Calculated properties

Calculations on Co5MoCr2 (space group Cmmm, no. 65) with r2SCAN meta-GGA (remark: doubtful: the cell and its end members may not have kept one structure) yield a ΔE_mix vs. Cmmm Cr3Co5 and Cmmm Mo3Co5 of 151.1 meV/atom.